Calculated properties

DD-RSH-CAM gives a Mg interstitial defect (Mg_{i}) in rock-salt PbSe a distance from the Mg atom to its nearest neighbour, Se (charge +2) of 2.57 Å.